formula	case	theory	remark	isotropic ⁷³Ge hyperfine constant [MHz]	uniaxial part (A∥ − A_iso)/2 of the Ge-73 hyperfine tensor [MHz]
Ge	Co_Ge, at the measured lattice, charge -1, spin 1, about C3v symmetry, nucleus: Ge with 4 Ge at 2.44 to 2.46 Å, 3.98 Å from the atom with the most spin, mean of 6 alike	DD-PBE0 on HSE06 geometries	a mean over unlike nuclei or directions; sensitive to the k-mesh; the isotropic part lacks core polarization	-7.31	-0.46